DFT results

Compound; Space group; System; Method; Remark; Result
C1 Mg2 Sc6; No. 225; -; GGA-PBEsol; -; electronic density of states near the Fermi level (within about 0.4 eV) 1.168 states/eV per atom
La1 Mg1 Sn1; No. 194; neutral Mg-on-Sn antisite, 36 atoms/cell; r2SCAN+D3(BJ); -; electronic density of states near the Fermi level (within about 0.4 eV) 0.514 states/eV per atom
Br1 I3 Li1 Mn1 Na1; No. 1; -; HSE06; -; formation enthalpy -1.3 eV/atom
Mo6 Nb2 W1; No. 12; (100) facet, film thickness 6.1 Å; GGA-PBEsol; -; electronic density of states near the Fermi level (within about 0.2 eV) 1.071 states/eV per atom
Ag1 In1 Se2; No. 166; Ni substitutional on Ag, 1 out of 7; HSE06; doubtful: the moment doesn't fit the electron count, so bands are partly filled on this k-mesh; "computed E_LUMO − E_HOMO 0.000 eV; total magnetic moment per cell 2 μB; largest atomic spin magnetic moment 1.530 μB"
As3 La2 Pd4 Te1; No. 115; Bi substitutional on As (4-fold site), with 16.7% bismuth; GGA-PBEsol; -; electronic density of states near the Fermi level (within about 0.4 eV) 0.447 states/eV per atom
Al1 Ga2 P3; No. 5; (100) facet, film thickness 17.3 Å; GGA-PBEsol; -; surface formation energy 1.0 J/m^2
Cd1 O5 Zn4; No. 119; Ga substitutional on Cd, 1 out of 5; r²SCAN; -; substitution energy -1.6 eV
sodalite-type Mg4P6N12S; -; Ag substitutional on Mg, with 25% silver; DD-RSH-CAM; doubtful: the run may have ended in a false, metastable or unconverged electronic or spin state; "computed largest energy gap near the Fermi level 5.419 eV; computed E_LUMO − E_HOMO 0.000 eV"
CaPtAuAl2; Fmm2; -; GGA-PBEsol; -; "lattice parameter a 5.812 Å; b lattice parameter 5.821 Å; c-axis length 11.38 Å; crystal density 8.388 g cm⁻³; mean NN distance 2.645 Å; mean nearest-neighbour (NN) distance of platinum for a coordination number of 5 2.528 Å"
Li1 O3 Ru1; No. 161; (11-20) facet, film thickness 10.0 Å; GGA-PBEsol; -; "mean NN distance 1.852 Å; slab thickness d between the centres of the outermost atoms 9.856 Å; minimum nearest-neighbour distance 1.721 Å"
Sr2CoReO6; P21/c; F substituting for O (site 1 of 3), 1 in 24; r²SCAN; "not the ground state; doubtful"; "total magnetic moment per cell 7 μB; largest atomic spin magnetic moment 2.590 μB"
N3 Y2 Zr2; No. 12; (001) facet, film thickness 5.5 Å; LDA; doubtful: it includes the strain energy of another functional's geometry; surface formation energy 2.0 J/m^2
In3GaTe3S; Cm; neutral Ga-on-S antisite, 32-atom cell, from the pure elements; GGA-PBEsol; -; formation energy 1.5 eV
As7 Cd4 P1; No. 1; -; GGA-PBEsol; -; formation enthalpy 0.0 eV/atom
In1 Pd1 Pt1 Y1; No. 186; Ti substitutional on Y, 1 out of 8; GGA-PBEsol; -; electronic density of states near the Fermi level (within about 0.4 eV) 0.563 states/eV per atom
Cu4 Ir1 Nb1; No. 216; neutral Ir vacancy, pure-element reservoirs, 24-atom supercell; SCAN+rVV10; doubtful: it includes the strain energy of another functional's geometry; formation energy 3.7 eV
La2InBi5; Cmmm; Pb substituting for In, 1 in 4; HISS; -; electronic density of states near the Fermi level (within about 0.4 eV) 0.455 states/eV per atom
Cr2 Mn1 O8; No. 147; two-dimensional (2D) nanosheet, number of layers: 2; HISS; -; ionization energy 10.5 eV
Co1 Ni2 Ru3; No. 8; -; BEEF-vdW; doubtful: it includes the strain energy of another functional's geometry; formation enthalpy 0.1 eV/atom
Ni1 Ru1 Sn2 Ta2; No. 122; -; HSE06; -; computed band gap 0.7 eV
CoCu4; R-3m; (0001) surface, 10.3 Å film; r²SCAN; -; surface formation energy 1.5 J/m^2
AuGaSe2; P42/m; (101) surface, 13.2 Å film; LDA; -; computed E_g (direct) 1.960 eV
Al1 La2 Si1; No. 11; (110) facet, film thickness 10.0 Å; TM; -; workfunction 2.7 eV